{"compound": "α-cristobalite SiO2(101) with 4.9 F per nm²", "system": "ligand transfer F* + AlH(CH3)2 → H* + AlF(CH3)2, which hands H to a top Si atom (originally bonded to 3 O and 1 F), 1.63 nm² cell", "method": "transition-state theory on r2SCAN+rVV10", "remark": "this method missed its lab check on barriers; a higher saddle may lie on the way", "base-10 logarithm of the forward rate per unoccupied site in s⁻¹, from the gas at 1 Torr, 150 °C": 4.1, "base-10 logarithm of the forward rate per unoccupied site in s⁻¹, from the gas at 1 Torr, 250 °C": 3.5, "base-10 logarithm of the forward rate per unoccupied site in s⁻¹, from the gas at 1 Torr, 350 °C": 3.1, "log10 of the rate constant (s⁻¹) from the adsorbed state at 150 °C": 10.0, "log10 of the rate constant (s⁻¹) from the adsorbed state at 250 °C": 10.4, "log10 of the rate constant (s⁻¹) from the adsorbed state at 350 °C": 10.7}
{"compound": "bare Ge(111), with adatoms and rest atoms (2×2)", "system": "etch step SF4(g) → F (on 1 Ge) + SF3 (on 1 Ge) (SF4 breaking its S-F bond), 1.66 nm² supercell", "method": "transition-state theory on rev-vdW-DF2//r2SCAN+rVV10", "remark": "not checked against measurements", "log10 of the forward rate per vacant site (s⁻¹) from the gas at a reactant partial pressure of 1 Torr and 250 °C": 4.5, "log10 of the forward rate per vacant site (s⁻¹) from the gas at a reactant partial pressure of 1 Torr and 600 °C": 3.4, "log10 of the rate constant in s⁻¹ for reaction from the adsorbed state at 25 °C": 11.5, "log10 of the rate constant in s⁻¹ for reaction from the adsorbed state at 250 °C": 11.8, "log10 of the rate constant in s⁻¹ for reaction from the adsorbed state at 600 °C": 12.0}